DFT results

tetragonal BeZnTe₂ [I4̄2d]
functional: r2SCAN+D4
remark: doubtful: it includes the strain energy of another functional's geometry
formation enthalpy: -0.51 eV/atom

tetragonal SrPt₂ZnCd [I4̄m2]
functional: r2SCAN
formation enthalpy: -0.66 eV/atom

rhombohedral AlP₃ [R3̄m]
functional: PBEsol
formation enthalpy: -0.26 eV/atom

Ca2Mg2AsSe2Cl [Imm2]
functional: PET-MAD-S 1.6 (machine-learned potential)
formation enthalpy: -1.71 eV/atom

Ca2ScAg3 [P4/mmm]
functional: r2SCAN+D3(BJ)+SOC
formation enthalpy: -0.27 eV/atom

tetragonal Nb₃Mo₂Pd [P4/mmm]
functional: WC
remark: doubtful: it includes the strain energy of another functional's geometry
formation enthalpy: -0.13 eV/atom

rhombohedral K₂B₂ZrO₆ [R3̄m]
functional: PBEsol
formation enthalpy: -2.71 eV/atom

monoclinic Sn₃Ge₂Si₇ [Cm]
functional: r2SCAN+rVV10
remark: doubtful: it includes the strain energy of another functional's geometry
formation enthalpy: 0.12 eV/atom

trigonal Pd₂AgSn₂ [P3̄m1]
functional: r2SCAN+D3(BJ)
formation enthalpy: -0.37 eV/atom

orthorhombic Pt₆ZnGa [Cmmm]
functional: r2SCAN+SOC
formation enthalpy: -0.30 eV/atom

orthorhombic Ca₂CdAsSb [Cmc2₁]
functional: SevenNet-0 (machine-learned potential)
formation enthalpy: -0.88 eV/atom

tetragonal Li₂HgSiSe₄ [I4̄2m]
functional: r2SCAN+SOC
remark: doubtful: it includes the strain energy of another functional's geometry
formation enthalpy: -0.85 eV/atom